First-principles data

At the PBEsol level, S at the Σ3 (112)[1$\bar{1}$0] CTB in BCC Mo (1.37 solute atoms per nm²) (remark: the same calculation in r2SCAN missed its lab check) shows a minimum segregation energy over all sites, relative to the most stable bulk Mo site (negative if bound) of -0.53 eV.